First-principles data

formula & space group & case & theory & result \\
\hline
tetragonal SrCr$_2$C$_2$ & I4/mmm & -1% biaxial strain in the (001) plane & r²SCAN+rVV10 & V/N 14 A^3/atom \\
monoclinic ScAlTa$_2$O$_8$ & P2/m & - & r²SCAN & lattice constant a 4.635 Å; lattice parameter b 3.061 Å; cell length c 9.366 Å; mass density 7.022 g/cm³; average nearest-neighbour interatomic distance 1.962 Å; lattice parameter β (conventional cell) 91.12 ° \\